First-principles data

GGA-PBE predicts that orthorhombic AgSi₄ [Fmmm, No. 69] has an electronic DOS in a window of about ±0.4 eV centered on the Fermi energy of 0.295 states/eV per atom.